Q: What does B2GP-PLYP-D3(BJ)//ωB97X-D3(BJ) give for the gas-phase ion-pair formation e⁻ + NbEtCl4 → NbEtCl3⁺ + Cl⁻ + e⁻ (remark: not checked against measurements)?
A: The thermodynamic threshold energy at 0 K is 6.91 eV.

Task: estimate the B2GP-PLYP-D3(BJ)//ωB97X-D3(BJ) result for the gas-phase dissociative electron attachment e⁻ + MoMe(CO)3 → Mo(CO)3 + CH3⁻ (remark: not checked against measurements).
Answer: thermodynamic threshold energy at 0 K 1.58 eV

Q: What does transition-state theory on r²SCAN+rVV10 give for the etch step (*N)2(*NH)Si(NH2) + HF(g) + HF(g) → (*N)2(*NH)SiF + HF(g) + NH3(g) (HF replacing NH2, with a second HF as the proton's relay) on β-Si3N4(0001) with 6.0 NH2 and 6.0 NH per nm² (1.50 nm² cell) (remark: this method missed its lab check on barriers; a higher saddle may lie on the way; the saddle covers only a later part of the step)?
A: The decadic logarithm of the reaction rate constant in s⁻¹ for an intermediate passing over the barrier at 25 °C is -7.5, the decadic logarithm of the reaction rate constant in s⁻¹ for an intermediate passing over the barrier at 250 °C is 1.2 and the decadic logarithm of the reaction rate constant in s⁻¹ for an intermediate passing over the barrier at 600 °C is 5.9.

Task: estimate the r²SCAN+rVV10 result for (Y, Ta) co-doped SrTiO₃ perovskite (1 Y and 1 Ta on Ti sites per 8 f.u.) (lowest-energy configuration found, zero stress, space group P1) (remark: not checked against measurements).
Answer: effective coordination number (ECoN) of Ti 5.4, maximum displacement d_max of Ti from its ideal site 0.20 Å, average Ta bond length 1.974 Å, minimum first-shell bond length R_min of Ta 1.915 Å, effective coordination number (ECoN) of Ta 5.8 and maximum displacement d_max of Ta from its ideal site 0.08 Å

Task: estimate the r²SCAN molecular dynamics result for a primary O recoil in silica (alpha-quartz phase, 2 bonds to silicon, simulation cell of 180 atoms at 0 K, initial velocity roughly 3° from [000-1] and 45° from head-on to a bonded neighbour, Si atom 1.1 Å forward along that line and 1.2 Å off it, one run with recoil energy 20.6 eV).
Answer: time of maximum E_pot 58.2 fs, recoil atom displacement at peak potential energy 3.49 Å, minimum O–O distance reached in the cell 1.83 Å, closest approach between any oxygen atom and any silicon atom in the cell 1.32 Å and minimum Si–Si distance reached in the cell 2.49 Å

Task: estimate the ωB97M(2)//PBE0-D3(BJ) result for the gas-phase reaction [B(OSiMe3)3]2 → 2 B(OSiMe3)3 (remark: not checked against measurements; the dimer is a loose pair).
Answer: dissociation enthalpy at 298 K 27.5 kJ/mol

Task: estimate the r²SCAN+rVV10 result for the reaction [C4H12NSi]* + Mo(MeCp)(CO)2(NO) → [C4H12NSi]Mo(MeCp)(CO)(NO)* + CO (Mo(MeCp)(CO)2(NO) = dicarbonyl(methylcyclopentadienyl)(nitrosyl)molybdenum) at a full inhibitor layer of bis(dimethylamino)dimethylsilane (bound by SiMe2(NMe2)2 + H* → SiC4H12N* + C2H7N; 1.8 per nm²), less one molecule per cell, on amorphous Al₂O₃ with 7.2 OH/nm² (1.11 nm² of surface per supercell) (remark: an unconfirmed saddle; one patch of a glass that a learned potential made; the slab has a lower form).
Answer: d_TS(Mo–N), reacting atoms 2.70 Å and d_TS(Mo–C), reacting atoms 2.41 Å

Q: What does r2SCAN give for an O atom (bonded to 1 In, 1 Ga and 1 Zn; 2.48 Å from the defect) at interstitial H (charge -1; as H on metal; nearest metals Zn at 1.6 Å, Zn at 1.7 Å, Zn at 3.0 Å, Ga at 3.1 Å and Zn at 3.2 Å) in amorphous InGaZnO4 (remark: such values missed their lab check; a learned potential made the glass; usually not the lowest form at this charge)?
A: The ¹⁷O quadrupole coupling constant (C_Q) is 3.96 MHz and the electric field gradient asymmetry parameter is 0.67.

Q: What does PBEsol on r²SCAN+rVV10 geometries give for yttrium substituting for gallium at the 180-degree domain wall on (21-30) in wurtzite GaN (IDB* domain wall, kink-to-kink distance 2½ cells, step carried by the kinks already present, charge state q = 0, planar defect density of 1 per 87 Å² of wall) (remark: not checked against measurements)?
A: The defect-to-DW binding energy (positive means attraction) is 0.155 eV and the magnitude of the defect energy difference between the two domains is 0.000 eV.

Q: What does r²SCAN-D4//ωB97X-D3(BJ) give for the gas-phase dissociative ionization e⁻ + GeH2MeCl → GeH2Cl + CH3⁺ + 2 e⁻ (remark: not checked against measurements)?
A: The thermodynamic threshold energy at 0 K is 13.27 eV.

Q: What does HSE06 on r²SCAN geometries give for an H atom (of a hydroxyl; nearest O at 0.988 and 1.68 Å; its O has In at 2.12 Å (which has 6 O), In at 2.31 Å (6 O)) at interstitial H (charge -1; as a hydroxyl; nearest metals In at 2.6 Å, In at 2.6 Å, In at 2.8 Å, In at 2.9 Å and In at 3.0 Å) in amorphous In₂O₃ (remark: such values missed their lab check, which had only other elements; a learned potential made the glass; it may ionize in a larger cell; metals trap two of the electrons, and in HSE06 such forms are almost never as stable as charge +1; includes a lasting rearrangement of the glass)?
A: The electric quadrupole coupling constant C_Q of the ²H nucleus is 0.223 MHz and the electric field gradient asymmetry parameter is 0.01.

Task: estimate the r²SCAN-D4//ωB97X-D3(BJ) result for the gas-phase ion-pair formation e⁻ + 1-C4F8 → CF2CFCF2⁺ + CF3⁻ + e⁻ (parent molecule: octafluoro-1-butene) (remark: not checked against measurements).
Answer: thermodynamic threshold energy at 0 K 9.54 eV